{"formula": "loss of Cl⁻ from BFCl on gas-phase electron attachment to leave neutral BF", "xc": "r2SCAN-D4//ωB97X-D3(BJ)", "remark": "not checked against measurements", "0 K thermochemical threshold energy [eV]": -0.27}
{"formula": "gaseous AlOF2", "case": "name: difluorooxoaluminium", "xc": "ωB97X-D3(BJ)", "ω_1 (harmonic, 6 modes in ascending order) [cm^-1]": 210, "ω_2 (harmonic, 6 modes in ascending order) [cm^-1]": 242, "ω_3 (harmonic, 6 modes in ascending order) [cm^-1]": 286, "ω_4 (harmonic, 6 modes in ascending order) [cm^-1]": 682, "ω_5 (harmonic, 6 modes in ascending order) [cm^-1]": 914, "ω_6 (harmonic, 6 modes in ascending order) [cm^-1]": 956}
{"formula": "peroxide center from intrinsic hole trapping in amorphous InGaZnO4 (q = +2)", "case": "on atoms within a few Å of an O site at the top of the valence band, originally bonded to Ga at 1.87 Å, Zn at 1.94 Å, Zn at 2.07 Å", "xc": "HSE06", "remark": "a learned potential made the glass; not checked against measurements, and a related check on crystals missed; a single hole may be bound too weakly; one site in one model", "effective correlation energy U [eV]": -1.16}
{"formula": "elementary step NH3* + I* → NH2* + HI* on Al/Sc-terminated Al3Sc(111)", "xc": "harmonic transition-state theory on optB88-vdW//rev-vdW-DF2", "remark": "the same calculation in rev-vdW-DF2 missed its lab check on barriers", "log₁₀(k_1/s⁻¹), forward step, per site with θ = 1 for each adsorbed reactant, T = 200 °C": -3.6, "log₁₀(k_1/s⁻¹), forward step, per site with θ = 1 for each adsorbed reactant, T = 300 °C": -0.9, "log₁₀(k_1/s⁻¹), forward step, per site with θ = 1 for each adsorbed reactant, T = 400 °C": 0.9, "log10 of the backward rate constant in site⁻¹ s⁻¹ at 300 °C and unit coverages": 10.2}